Calculations on a neutral oxygen interstitial defect in Mo₂GaC MAX phase in P6₃/mmc (32-atom supercell) with DFT-PBEsol yield a largest atomic shift in the host crystal of 0.174 Å.
Calculations on a neutral hydrogen interstitial defect in ordered Si₀.₅Sn₀.₂₅Ge₀.₂₅ in Pmm2 (24-atom supercell) with DFT-r2SCAN yield a largest atomic shift in the host crystal of 0.528 Å.
Calculations on a neutral In vacancy (site 2 of 5) in Pt3In5Al in P3m1 (36-atom cell) with DFT-PBEsol yield a largest atomic shift in the host crystal of 0.181 Å.
Calculations on a neutral fluorine interstitial defect in BN (boron nitride) in P-6m2 (36-atom supercell) with rev-vdW-DF2 yield a largest atomic shift in the host crystal of 0.284 Å.
With DFT-PBEsol, we obtain for a neutral hydrogen interstitial defect in Y₃Au₂ in P4/mbm (30-atom supercell) a largest atomic shift in the host crystal of 0.173 Å.
Calculations on a neutral hydrogen interstitial defect in ReMoO₆ in P4mm (32-atom supercell) with DFT-PBE yield a largest atomic shift in the host crystal of 0.466 Å.
With DFT-PBE, we obtain for the neutral gallium self-interstitial in LiGaS₂ (lithium thiogallate) in R3m (28-atom supercell) a largest atomic shift in the host crystal of 0.572 Å.
Calculations on the neutral hafnium self-interstitial in HfZrCN in R3m (28-atom supercell) with DFT-PBE yield a largest atomic shift in the host crystal of 1.869 Å.